Calculated properties

At the r2SCAN on HSE06 geometries level, the complex formed by an O dopant on a N site and a Mg dopant on a Si site in beta-silicon nitride (charge 0, spin 1/2, on the N site with 3 Si at a mean 1.74 Å, about C1 symmetry, nucleus: N with 3 Si at 1.74 to 1.76 Å, 2.79 Å from the atom with the most spin) (remark: in a test radical the isotropic part was over 25% off the all-electron value) shows a ¹⁴N isotropic hyperfine coupling constant of 8.59 MHz and a ¹⁴N anisotropic hyperfine constant b (A∥ = a + 2b) of 4.96 MHz.